Simulation summary

Na2MgSn2S6 (space group C2/m); r²SCAN; atomic volume 22.2 Å3/atom
LiNpF₆ (space group C2/m, #12); r2SCAN+U; valence band edge splitting ΔEv between spin channels 1.95 eV; absolute difference between majority- and minority-spin CBM energies 0.54 eV
C₁₂H₁₀Br₂Te (space group I4₁, #80); r2SCAN+rVV10 shifted to the HSE06 gap; long-wavelength index of refraction 1.99; ε∞ 3.97; optical constant n at 589 nm 2.09; birefringence in the long-wavelength limit 0.210; Δn at 589 nm 0.267; νd 13
SrBi₄Fe₄TiO₁₅ (space group Cm, #8); r2SCAN+U; largest local spin moment inside an integration sphere 3.79 μB; average spin splitting within 1 eV below the valence band maximum 0.018 eV; mean spin splitting ⟨ΔEs⟩ of the empty bands (lowest 1 eV) 0.005 eV; min E(other magnetic orders) − min E(altermagnetic orders) 0.3 meV per magnetic atom
VFe₂Co (space group Fm-3m, #225); r²SCAN; net magnetization 1.41 μB per atom
Pb₂Bi₂Se₅ (space group P-3m1, #164); r2SCAN shifted to the HSE06 gap with spin–orbit coupling; refractive index for 589 nm light polarised normal to the c axis 5.00; refractive index along the c axis at 589 nm 5.23
Ba(NH3)2Se2 (space group P-1); r2SCAN+rVV10; formation energy per atom -0.70 eV atom⁻¹
BaGa2O4 (space group Cc); r²SCAN; E_hull 58 meV per atom; E_coh per atom 5.12 eV atom⁻¹; mass density 4.97 g cm⁻³
Mn3TeO8 (space group P1); r2SCAN+U; stiffness coefficient c24 -29.1 GPa; stiffness coefficient c25 -10.2 GPa; stiffness coefficient c26 -27.4 GPa; stiffness coefficient c34 -1.6 GPa; stiffness coefficient c35 -16.1 GPa; stiffness coefficient c36 -4.9 GPa
BiIrTe (space group P2₁/c, #14); HSE06; calculated band gap 0.00 eV
Mg₃NbRh₄ (space group I4/mmm, #139); r²SCAN; imaginary dielectric function ε2 (interband only) at 3 eV 16; imaginary dielectric function ε2 (interband only) at 5 eV 8.5
SrMgSi2P4 (space group I-4); r2SCAN shifted to the HSE06 gap; long-wavelength index of refraction 3.00; ε∞ 8.99; optical constant n at 589 nm 3.47; birefringence in the long-wavelength limit 0.216; Δn at 589 nm 0.265; direct optical absorption onset E_onset at 1 μm⁻¹ 2.11 eV